Computed values

- tetragonal Al2GeS in I-42d, #122, under biaxial strain of -1.5% in the (110) plane: r2SCAN meta-GGA (remark: without LO-TO splitting) highest phonon wavenumber at q = 0 (without LO–TO splitting) 407 cm⁻¹
- trigonal TlCdSbCl6 in P312, #149: DFT (PBEsol) bulk modulus 17 GPa
- tetragonal PoAlGaS4 in I-4, #82: TM hole effective mass mh* harmonically averaged over directions 0.741 m_e
- AgSc2In in Pmmm: DFT (PBEsol) formation energy per atom -0.42 eV/atom